When the removal of one surface atom as AlCl3(g) on initially pristine α-Al₂O₃(0001) after substitution of 2 Cl for each of 7.3 O atoms per nm² (in-plane supercell area: 1.37 nm2) is calculated with r2SCAN+rVV10 (remark: not checked against measurements; a rebuilt layer, which a real surface needn't reach; an upper bound), the removal energy (at the easiest site found, with any ligands taken from the surface) is 1.40 eV. When Si–N bond cleavage by aqueous HF₂⁻ in the silicon nitride cluster model Si(NHSiH₃)(NH₂)₂-NHSiH₃ (extra explicit waters: 3, etchant: 1 M, mechanism: associative, path: alternative to the lowest found) is calculated with ωB97M-V/C-PCM//B3LYP-D4 (remark: this method missed its lab check; ωB97M-V's Si-N barriers are far below those from measured etch rates), the Gibbs energy barrier at 25 °C (largest rise from the reactants or any minimum reached first) is 73.6 kJ/mol. When the reaction O-H* + MoO2Cl2 → O-MoO2Cl* + HCl at a full inhibitor layer of butylphosphonic acid (bound by BuPO3H2 + OH* → PC4H10O3* + H2O; 0.7 per nm²) on model SiOCH: methylated a-SiO₂, 2.8 Si-CH₃ nm⁻², 1.4 OH nm⁻² (cell footprint 1.45 nm², gas pressure set to 10 Pa) is calculated with transition-state theory on ωB97M-V//r2SCAN+rVV10 (remark: not checked against measurements; an unconfirmed saddle; one patch of a glass that a learned potential made; the slab may have a lower form; with estimated vibrations), the log10 of the rate constant of the reaction from the adsorbed state in s⁻¹ (400 °C) is 0.8. We ran r²SCAN on a Ga atom (bonded to 4 O at 1.84 to 1.87 Å) in amorphous InGaZnO4 (cooled at 3 K/ps) (defect-free, quenched sample 4) (remark: such values missed their lab check; a learned potential made the glass) and found that its quadrupole coupling C_Q of ⁷¹Ga is 16.6 MHz and its field-gradient asymmetry η is 0.55. When NH decomposition (NH* → H* + N*) over Mo(110) already covered by 12.5 NH per nm² (periodic surface cell of 1.12 square nanometres) is calculated with r2SCAN+rVV10//rev-vdW-DF2 (remark: the same calculation in rev-vdW-DF2 missed its lab check on clean surfaces' barriers; the layer rearranges into a higher form than its reference, and a lower one may exist), the activation barrier from the adsorbed reactant is 1.43 eV. We ran rev-vdW-DF2//r2SCAN+rVV10 on the reaction Mg(C5H5)2(g) → MgC5H5* + C5H5* (dissociative adsorption; MgC5H5 goes to the N atom and C5H5 to the Ga atom) at two top atoms that surface each other across a trough (bare Ga and bare N) on clean GaN(101̄0) surface (1.32 nm² simulation cell) (remark: not checked against measurements) and found that its reaction energy (from the separated reactants to the product) is -2.23 eV. We ran one-shot HSE06 on r2SCAN+rVV10 orbitals and geometries on a slab model of the monoclinic HfO₂ (1̄11) surface (P21/c, free-standing, 3 cation layers) (clean surface) (remark: this method missed its lab check; the k-mesh can miss a band edge) and found that its ionisation energy (from the bulk band edge, mean of both faces) is 8.00 eV. We ran r2SCAN+rVV10 on the reaction HCl(g) → HCl(surface, split or whole) on initially bare bixbyite Y2O3(111), after adsorbing 3.1 HCl per nm² (1.94 nm² cell) (remark: not checked against measurements; a rebuilt layer, which a real surface needn't reach) and found that its mean reaction energy (from zero up to this coverage) is -2.90 eV and its mean reaction energy (from 1.5 per nm² up to this coverage) is -2.40 eV. When zinc blende Ga0.75Sc0.25N with La on 4.17% of the cation sites (stress-free, one quasi-random Ga34Sc12La2N48 cell) is calculated with r2SCAN+rVV10, the effective coordination number of N is 3.8 and the mean bond length of N is 1.990 Å. When CO adsorbed on Si(110), with one H on each top Si atom (coverage 0.80 per nm², intact) is calculated with r2SCAN+rVV10 (remark: not checked against measurements), the adsorption energy (negative if bound) is -0.09 eV. When the gas-phase dissociation EtCp⁺ → C7H8⁺ (SMILES CCC1=CC=C[C]1) + H (parent molecule: ethylcyclopentadienyl radical) is calculated with ωB97M-V//ωB97X-D3(BJ) (remark: not checked against measurements; a ground state's spin is unsure), the dissociation energy at 0 K is 5.02 eV. We ran r2SCAN+rVV10 on the reaction N-H* + Ru(EtCp)2 → N-Ru(EtCp)* + EtCpH (Ru(EtCp)2 = bis(ethylcyclopentadienyl)ruthenium) at a full inhibitor layer of dichlorodimethylsilane (bound by SiMe2Cl2 + H* → SiC2H6Cl* + HCl; 2.6 per nm²), less one molecule per cell, on a-Si₃N₄ surface bearing 4.3 NH₂ groups and 4.3 NH groups per nm² (1.16 nm² periodic slab model) (remark: one patch of a glass that a learned potential made; the slab has a lower form) and found that its Bader charge of the reacting N atom at the transition state is -1.57 e, its Bader charge of the reacting H atom at the transition state is 0.33 e, its Bader charge of the reacting Ru atom at the transition state is 0.78 e and its Bader charge of the reacting C atom at the transition state is -0.15 e. We ran r2SCAN+rVV10 on the reaction Ru(dmbd)(CO)3 → Ru(dmbd)(CO)2* + CO* (Ru(dmbd)(CO)3 = tricarbonyl(2,3-dimethylbutadiene)ruthenium) at a full inhibitor layer of acetic acid (bound by AcOH → C2H3O2* + ½ H2; 7.6 per nm²), less one molecule per cell, on bare Ru(0001) (1.57 nm² cell) (remark: not checked against measurements; a spectator ligand has slipped on or left its metal; the inhibitors move aside, over an unknown barrier) and found that its reaction energy (from the separated reactants to the adsorbed products) is 0.70 eV. We ran rev-vdW-DF2 on the dissociation of adsorbed OCHC(O)O into adsorbed OC(O)CO and H on Cu(111) (remark: not checked against measurements) and found that its reaction energy (each species adsorbed separately) is 0.66 eV. We ran r2SCAN + T-matrix and Boltzmann transport on a boron dopant on a carbon site (BC) in 4H-SiC (4H, site C_k, charge 0, 2S = 1, n_def = 1 × 10²⁰ cm⁻³) (remark: this method missed its lab check; leaves out scattering by the defect's spin or reorientation; rough, as its electronic state depends on the k-points; the force constants are rough) and found that its mean phonon-defect scattering rate (2 THz) is 0.57 ns⁻¹, its mean phonon-defect scattering rate (3 THz) is 3.1 ns⁻¹, its mean phonon-defect scattering rate (4 THz) is 11 ns⁻¹, its mean phonon-defect scattering rate (6 THz) is 81 ns⁻¹, its mean phonon-defect scattering rate (8 THz) is 100 ns⁻¹ and its mean phonon-defect scattering rate (12 THz) is 71 ns⁻¹. When the reaction NbBr* + H* → Nb* + HBr* on Si-terminated NbSi2(10-12) is calculated with optB88-vdW//rev-vdW-DF2 (remark: this method puts whole depositions too far uphill; the surface itself rearranges), the reaction energy (each species adsorbed separately) is 2.50 eV.